Task: estimate the r2SCAN-D4/SMD//B3LYP-D4 with no outer waters result for the aqueous conversion of [Ga(C3H2O4)2(H2O)2]⁻ (octahedral, singlet, ligand bound by 4 carboxyl O) to [Ga(C3H2O4)2(H2O)]⁻ (trigonal bipyramidal, singlet, ligand bound by 4 carboxyl O) (balanced by liquid water; ligand, in any protonation state: malonate) (remark: not checked against measurements).
Answer: standard-state Gibbs free energy change (25 °C) 17.5 kJ mol⁻¹

Q: What does r2SCAN give for an O atom (neighbours Zn at 2.03 Å (which has 4 O), Ga at 2.04 Å (5 O), In at 2.13 Å (4 O), Ga at 2.30 Å (4 O); 2.44 Å from the defect) at an O vacancy (charge +1; the missing O was bonded to 1 Ga and 2 Zn; nearest metals Ga at 1.5 Å, Zn at 2.0 Å, Zn at 2.0 Å, Ga at 2.9 Å and Ga at 3.0 Å) in InGaZnO4 quenched into the amorphous state at 3 K ps⁻¹ (remark: a learned potential made the glass; this form is never the stable one in HSE06)?
A: The integrated s spin density within the atom's PAW sphere is 0.009 electrons and the p component of the local spin magnetization in the PAW sphere is 0.058 electrons.

Task: estimate the r2SCAN result for Mg interstitial migration in alpha-quartz silicon dioxide (#154) (path: the lowest for long-range travel along one line, charge +2) (remark: not checked against measurements).
Answer: lowest principal value of the elastic dipole difference, saddle point minus orientation-averaged ground state (positive = expansive) -2.2 eV, middle principal value of the elastic dipole difference between the transition state and the orientational average of the ground state, positive for expansion 1.1 eV and maximum eigenvalue of the elastic dipole difference P_saddle − ⟨P_gs⟩, with ⟨ ⟩ the average over orientations (positive = expansive) 2.1 eV

Q: What does r2SCAN-D4/SMD//B3LYP-D4 with no outer waters give for the aqueous conversion of [W(OH)4(H2O)2] (distorted octahedral, triplet) to [W(OH)4(H2O)] (trigonal bipyramidal, triplet) (stoichiometry completed with H₂O(l)) (remark: not checked against measurements)?
A: The standard-state Gibbs free energy change (25 °C) is 6.5 kJ mol⁻¹.

Task: estimate the DD-r2SCAN result for vacancy-mediated Ga diffusion on the Si sublattice in silicon (path: the lowest for long-range travel, charge -1).
Answer: diffusion energy barrier 1.29 eV

Task: estimate the HSE06 result for interstitial oxygen in amorphous indium gallium zinc oxide (In:Ga:Zn = 1:3:6) (at a site where it rests at charge 0 as a peroxide ion, with O bonded to Ga at 1.94 Å, Ga at 1.97 Å, Zn at 2.35 Å, and O bonded to Zn at 2.06 Å, Zn at 2.32 Å, Zn at 2.49 Å) (remark: a learned potential made the glass; not checked against measurements, and a related check on crystals missed; one site in one model).
Answer: (2-/0) thermodynamic transition level above the valence band edge 0.94 eV

Task: estimate the r2SCAN+rVV10//rev-vdW-DF2 result for Al(EtCp)I adsorbed on Al/Ni-terminated NiAl(110) (remark: the same calculation in rev-vdW-DF2 missed its lab check; some starts fell apart, so it may be short-lived).
Answer: formation energy ΔE_f with respect to solid aluminum and gaseous CH4, HI and H2 4.94 eV

Task: estimate the optB88-vdW//rev-vdW-DF2 result for the reaction Ti(CH3CH(CH3)OH)(CH3CH(CH3)O)2(NH2)* → Ti(CH3CH(CH3)O)2(NH2)* + CH3CH(CH3)OH* on N/Ti-terminated TiN(100) (remark: this method puts whole depositions too far uphill).
Answer: reaction energy at infinite separation of the adsorbed species 0.45 eV

Q: What does LAK on r2SCAN geometries give for an O atom (bonded to 4 In; to 3 In without the defect; 3.77 Å from the defect) at interstitial H (charge -1; as a hydroxyl; nearest metals In at 2.5 Å, In at 2.6 Å, In at 2.6 Å, In at 2.7 Å and In at 3.0 Å) in amorphous In-Zn-O with In:Zn = 5:1 (remark: such values missed their lab check; a learned potential made the glass; it may ionize in a larger cell; metals trap two of the electrons, and in HSE06 such forms are almost never as stable as charge +1; includes a lasting rearrangement of the glass)?
A: The oxygen-17 quadrupolar coupling C_Q is 1.16 MHz.

Q: What does ωB97M-V//ωB97X-D3(BJ) give for the gas-phase dissociation HfI(NMe2)3⁺ → Hf(NMe2)3 + I⁺ (remark: not checked against measurements; includes a large, rough spin-orbit shift)?
A: The fragmentation energy at 0 K is 7.04 eV.

Q: What does scalar-relativistic r2SCAN give for the nitrogen–silver neutral-atom pair in isolation (lowest-energy state found, ratio of the interatomic potential to the unscreened nuclear repulsion) (remark: not checked against measurements)?
A: The screening function φ(0.15 Å) is 0.341, the screening function φ(0.2 Å) is 0.266, the screening function φ(0.25 Å) is 0.208, the screening function φ(0.3 Å) is 0.163, the screening function φ(0.35 Å) is 0.130 and the screening function φ(0.4 Å) is 0.105.

Task: estimate the CCSD(T)//PBE0-D3(BJ) result for the gas-phase reaction AlMe2Cl + H2O → AlMeCl(OH) + CH4 (remark: not checked against measurements; the reactants first form a complex; the barrier from the reactants' complex may be much higher).
Answer: ΔH‡ (298 K), one step, relative to separated reactants -8.9 kJ mol⁻¹